tetragonal Au3In4Sr in P4/mmm
functional: r²SCAN
density of states at the Fermi level: 0.37 per eV per atom

rhombohedral Au3Ca2Y2 in R-3m
functional: r²SCAN
lightness (L*): 83
CIELAB a* (+ red, − green): -2
color parameter b*: 21
C*ab: 21

tetragonal Pt4Si in I4/m
functional: r²SCAN
total DOS at the Fermi energy calculated with SOC: 0.54 per eV per atom
atomisation energy per atom including spin-orbit effects: 5.38 eV/atom

tetragonal Ga6Mg in P4/mmm
functional: r²SCAN
unscreened Drude plasma frequency ħω_p: 8.91 eV
position of the lowest plasmon resonance: 13.68 eV
plasmonic quality factor −ε1/ε2 at 633 nm: 1.2
solar absorptance of an opaque sample: 16 %
luminous transmittance of a 10 nm thick film: 8 %
spectral width of the hyperbolic regime: 0.00 eV